DFT results

## Hg$_{2}$OBr$_{2}$ in P-1
HSE06 results
volume: 31.5 Å³/atom

## PbGe$_{2}$O$_{6}$ in P4$_{2}$/mnm
r2SCAN results
net magnetic moment: 0.00 μB/atom